First-principles data

transition-state theory on rev-vdW-DF2//r2SCAN+rVV10 gives the reaction Zn-O-H* + ZnEt2 → Zn-O-ZnEt* + C2H6 (next cycle's ligand exchange; following O-H* + ZnMe2 → O-ZnMe* + CH4 and then O-ZnMe* + H2O → O-Zn(OH)* + CH4; the grafted Zn is bonded to one O and one OH of the surface) on α-cristobalite SiO2(101) with a single-silanol density of 4.9 nm⁻² (1.63 nm² cell) (remark: r2SCAN+rVV10 missed its lab check on barriers; a barrierless path may exist; the reference surface relaxed to a lower form) a log10 of the rate of crossing the barrier in s⁻¹ (from the gas at 1 Torr, per free site, 100 °C) of -5.7, a log10 of the rate of crossing the barrier in s⁻¹ (from the gas at 1 Torr, per free site, 200 °C) of -4.3, a log10 of the rate of crossing the barrier in s⁻¹ (from the gas at 1 Torr, per free site, 300 °C) of -3.4, a log10 of the rate of crossing the barrier in s⁻¹ (from the gas at 1 Torr, per free site, 400 °C) of -2.7, a log10 of the rate constant of crossing the barrier in s⁻¹ (from the adsorbed state, 100 °C) of -0.4 and a log10 of the rate constant of crossing the barrier in s⁻¹ (from the adsorbed state, 200 °C) of 2.4.
ωB97X-D3(BJ) gives the formation of ScCl2 and GeH3Cl from ScCl3 and GeH3 via gas-phase abstraction a Hirshfeld charge on the Sc in the first product of 0.66 e, a Ge-Cl distance (new bond in the second product) of 2.15 Å, a Ge-Cl Mayer bond order (new bond in the second product) of 1.01 and a Hirshfeld charge on the Ge in the second product of 0.33 e.
DD-r2SCAN gives a Fe atom occupying a Zn lattice site in sphalerite zinc monoselenide (net spin 5 μB at charge +1 and 4 μB at charge 0) (remark: such values missed their lab check) a vertical emission energy if radiative (electron capture at charge +1) of 1.96 eV, a vertical photoionization energy (electron release from charge 0) of 2.48 eV, a vertical emission energy if radiative (hole capture at charge 0) of 0.33 eV and a vertical photoionization energy (hole release from charge +1) of 0.85 eV.
rev-vdW-DF2 gives the reaction Hf(NH3)CpCl* → HfCpCl* + NH3* on Hf/N-terminated HfN(100) (remark: this method puts whole depositions too far uphill) a reaction energy (each species adsorbed separately) of -0.64 eV.
ωB97M-V//ωB97X-D3(BJ) predicts that the homogeneous gas-phase protolytic reaction between Pt(CH3)(NH2)(CO)2 and NH3 producing Pt(NH2)2(CO)2 and CH4 has a Eckart tunneling factor at the highest transition state (100 °C) of 6.5, a Eckart tunneling factor at the highest transition state (200 °C) of 2.7, a Eckart tunneling factor at the highest transition state (300 °C) of 1.9 and a Eckart tunneling factor at the highest transition state (400 °C) of 1.6.
DFT (r2SCAN) predicts that wz-GaN:Ca,Hf with 8.33% Ca and 8.33% Hf as percentages of all cation sites ((0001) film at -2% biaxial strain, one quasi-random Ga40Ca4Hf4N48 cell, lowest unconstrained path found for polarization reversal in 48 formula units) (remark: not checked against measurements) has a switching barrier of 103.8 meV per formula unit.
rev-vdW-DF2 predicts that an adlayer of Me-amd on Al/Cu-terminated θ-CuAl2(101) (1.41 nm² cell, Me-amd: N,N'-dimethylacetamidinate) has a work function (0.7 per nm²) of 3.64 eV, a mean Bader charge per adsorbate (0.7 per nm²) of -0.94 e, a work function (1.4 per nm²) of 3.03 eV, a mean Bader charge per adsorbate (1.4 per nm²) of -0.97 e, a work function (4.3 per nm²) of 1.81 eV and a mean Bader charge per adsorbate (4.3 per nm²) of -0.99 e.
PBEsol ΔSCF on r2SCAN+rVV10 geometries gives a C atom (in C4H10AlO; bonded to 3 H and Al) of reacted AlMe2(OiPr) (split into C4H10AlO (on Ga and O) and CH3 (on Ga)) on clean β-Ga2O3(010) surface (coverage 0.73 per nm²) (remark: not checked against measurements; the surface is metastable, as it has a lower form; other products may be lower) a core-level C 1s binding-energy shift (relative to C bonded to 3 H and Al in gaseous AlMe2(OiPr)) of -0.88 eV.
HSE06 on r2SCAN geometries predicts that an O atom (bonded to 1 In and 2 Ga at 1.83 to 2.09 Å) (the lower in coupling of 2 such) in non-crystalline In-Ga oxide of metal composition In:Ga = 1:2 (defect-free, quenched sample 5) (remark: such values missed their lab check; a learned potential made the glass; the sign means little, as η is near 1) has a quadrupole coupling C_Q of ¹⁷O of -5.05 MHz.
r2SCAN+rVV10 predicts that acetylacetone (enol) adsorbed on 4H-SiC(000-1), with one H on each top C atom (coverage 1.02 per nm², intact) has a deformation energy of the surface of 0.00 eV, a deformation energy of the adsorbate of 0.00 eV, an interaction energy of the deformed adsorbate and surface of -0.47 eV and a nonlocal dispersion term of the adsorption energy of -0.36 eV.
LAK on r2SCAN geometries gives boron-doped In2O3 (Ia-3) with [B_In] = 1.9×10²¹ cm⁻³ (6.25% of that sublattice) (periodic array of neutral dopants, site beside 6 O, at the undoped r2SCAN lattice, site symmetry 1, no spin-orbit coupling) (remark: not checked against measurements; another form is close in energy, and other methods may prefer it) a band velocity relative to the undoped band's (corrected for the array's band folding, conduction band, at the level that one electron per dopant would reach) of 0.97, a spectral weight kept by the unfolded band (conduction band, at the level that one electron per dopant would reach) of 87 %, a share of the band on B (conduction band, at the level that one electron per dopant would reach) of 0.6 % and a share of the band on the replaced atom before doping (conduction band, at the level that one electron per dopant would reach) of 3.4 %.
r2SCAN+rVV10 predicts that a tetragonal-phase (P4mm) BaTiO3 (001) capacitor with a SrO-ended SrRuO3(001) lower electrode and an Al(001) upper electrode, shorted (17 cation planes thick, ending in TiO2, cubic perovskite SrRuO3 and fcc Al strained to fit the film, abrupt single-domain model, polarized away from the top interface) (remark: not checked against measurements; an electrode reconstructed) has an out-of-plane strain in the film's middle (relative to the bulk at the same in-plane lattice) of 0.3 %.